Computed values

Within PBEsol (partly with r²SCAN force constants) + T-matrix and Boltzmann transport, substitutional Mo on the Al site (MoAl) in B3 AlAs (q = +1, S = 2/2, without phonon–carrier scattering, n<sub>def</sub> = 1×10²⁰ cm⁻³) (remark: the same calculation in r2SCAN missed its lab check on dopants that give free carriers; leaves out scattering by the defect's spin or reorientation) is found to have a lattice thermal conductivity at 300 K (with only the defect's mass change) of 40.7 W/(m K).
The reaction Ru(dmbd)(CO)3 → Ru(dmbd)(CO)2* + CO (Ru(dmbd)(CO)3 = tricarbonyl(2,3-dimethylbutadiene)ruthenium) at a full inhibitor layer of acetic acid (bound by AcOH + OH* → C2H3O2* + H2O; 3.4 per nm²), less one molecule per cell, on amorphous SiO<sub>2</sub> surface with an OH density of 4.1 nm⁻² (surface cell area 1.45 nm², p = 10 Pa) was studied in transition-state theory on HSE06-D3(BJ)//r²SCAN+rVV10 (remark: not checked against measurements; one patch of a glass that a learned potential made; the slab has a lower form; with estimated vibrations), where its log10 of the rate constant of the reaction from the adsorbed state in s⁻¹ (250 °C) equals -3.9.
Within PBEsol ΔSCF on r²SCAN+rVV10 geometries, a surface O atom (bonded to 3 Al; accepting an H bond from O; 2.9 Å below the adsorbate-free surface's top heavy atom) beside intact adsorbed AlMe3 on OH-terminated amorphous Al<sub>2</sub>O<sub>3</sub> (7.2 OH nm⁻²) (θ = 0.90 nm⁻²) (remark: its lab check passed, but had no case like this; one small patch, and a learned potential made the glass; the surface is metastable, as it has a lower form; at best metastable, as a reacted form is lower; a bond of the surface opens) is found to have a core-level O 1s binding energy (from the vacuum level of the adsorbate-free surface, calibrated to one measured line) of 536.04 eV and a core-level O 1s binding-energy shift (relative to the substrate's own line) of 0.00 eV.
Within RPBE//rev-vdW-DF2, the reaction Ru(dmpd)2(g) + 3/2 CH3OH(g) → Ru(s) + 7 C2H4(g) + 3/2 CO(g) (dmpd: 2,4-dimethylpentadienyl) (remark: this method missed its lab check, putting depositions too far uphill) is found to have an electronic reaction energy of 2.89 eV, a reaction free energy with each gas at 1 bar (200 °C) of -2.45 eV, a reaction free energy with each gas at 1 bar (300 °C) of -3.44 eV and a reaction free energy with each gas at 1 bar (400 °C) of -4.43 eV.
Within ωB97M-V/SMD//B3LYP-D4, the first transition state in the aqueous cleavage of the Si-H bond of Si(OSiH3)2(SiH3)-H (a cluster model of silicon's native oxide) by HF2⁻ (3 further explicit waters, etchant at 1 mol/L, associative path; at this point: Si-O forms and H transfer) is found to have a Si-H Wiberg bond order (bond to the leaving group) of 0.87, an intrinsic atomic orbital charge on the central Si of 1.21 e, an intrinsic atomic orbital charge on the leaving H of -0.19 e and a Si-O Wiberg bond order (forming bond) of 0.31.
An ordered monolayer of the sulfonic acid C18H38O3S (R-SO3H → RSO3* + H*, R = octadecyl, H* on a surface anion) on clean (-111) surface of monoclinic ZrO<sub>2</sub> was studied in rev-vdW-DF2 (remark: this kind of calculation missed its lab check), where its packing density with the lowest energy per molecule (out of 2.25 and 4.51) equals 2.25 molecules/nm².
Within rev-vdW-DF2, the dissociation step *SiF(CH<sub>3</sub>)<sub>3</sub> → *SiF(CH<sub>3</sub>)<sub>2</sub> + *CH<sub>3</sub> on the (110) facet of Mo (remark: this method missed its lab check; a lower path, on which other bonds change too, may exist) is found to have an activation barrier from the adsorbed reactant of 1.49 eV and an energy of the transition state relative to the gas-phase reactant of 0.95 eV.
The reaction O-H* + Ru(tmm)(CO)3 → O-Ru(CO)3(tmm·H)* (Ru(tmm)(CO)3 = tricarbonyl(trimethylenemethane)ruthenium) at a full inhibitor layer of acetylacetone (enol) (bound by Hacac + OH* → C5H7O2* + H2O; 2.8 per nm²), less one molecule per cell, on Cu2O(100) with 5.6 bridging OH per nm² (a model of copper's native oxide) (1.43 nm² cell) was studied in HSE06-D3(BJ)//r²SCAN+rVV10 (remark: not checked against measurements), where its transition-state energy (relative to the separated reactants) equals 0.77 eV, its activation barrier (from the adsorbed state) equals 1.48 eV, its shift of the transition-state energy by the inhibitor (inhibited less uninhibited surface, each at its best site) equals 0.46 eV and its reaction energy (from the separated reactants to the adsorbed products) equals 0.30 eV.